Within r2SCAN+rVV10, polar orthorhombic (Pca21) ZrO2 with uncompensated vacancies on 3.12% of the O sites ((001) film at +2% biaxial strain, Zr32O62 cell, single domain, axis 1 the long one and 3 along the polarization as counted from fluorite) is found to have an e33 (clamped-ion) of 0.63 C m⁻², an internal-relaxation part of the piezoelectric stress coefficient e33 of -3.25 C m⁻² and a clamped-ion elastic stiffness C33 of 386 GPa.